Calculated properties

rev-vdW-DF2 gives Ta(CH3OH)(CH3O)3(NH) adsorbed on the N termination of epsilon-TaN(10-11) a shortest bond from adsorbate Ta to surface N of 2.08 Å, a shortest bond from adsorbate Ta to surface Ta of 2.96 Å, a shortest bond from adsorbate O to surface Ta of 2.11 Å, a shortest bond from adsorbate N to surface Ta of 2.12 Å, a longest Ta-O bond length within the adsorbate of 2.20 Å and a longest C-O bond length within the adsorbate of 1.44 Å.